Simulation summary

Formula & Case & Method & Remark & Result \\
\hline
amorphous SiO2 with a surface concentration of 1.4 free –OH sites/nm² & etch step (*O)2SiF2 + HF(g) + HF(g) → (*O)SiF3 + *OH + HF(g) (HF breaking the Si-O back bond, with a second HF as the proton's relay; once the site has reacted with 1 HF), cleavage of the 1.59 Å bond of the Si initially coordinated by F at 1.58 and 1.58 Å and O at 1.59 and 1.61 Å, cell area 1.45 nm² & r2SCAN+rVV10 & one patch of a glass that a learned potential made; one site of one small amorphous model; other bonds change too; the product has a lower form; the surface is metastable, as it has a lower form & highest occupied level of the slab (after the step, with any gaseous product gone, relative to vacuum) -7.61 eV; lowest unoccupied level of the slab (after the step, with any gaseous product gone, relative to vacuum) -1.96 eV; change in the cell's outward dipole (after the step, with any gaseous product gone, from the surface before the step) 0.05 e Å \\
hydroxylated α-Al2O3(0001) surface bearing 15.3 bridging OH per nm² & reaction O-H* + O-Y(OH)2* → (O)2Y(OH)* + H2O (condensation; following O-H* + YCp3 → O-Y(C5H5)2* + CpH and then O-Y(C5H5)2* + H2O → O-Y(C5H5)(OH)* + CpH and then O-Y(C5H5)(OH)* + H2O → O-Y(OH)2* + CpH; the grafted Y is bonded to one O and two OH of the surface), periodic cell with a 1.37 nm² cross section & r2SCAN+rVV10 & - & highest occupied level of the slab (before the step, relative to vacuum) -5.56 eV; lowest unoccupied level of the slab (before the step, relative to vacuum) -0.89 eV; change in the cell's outward dipole (at the transition state, from the surface before the step) -0.17 e Å \\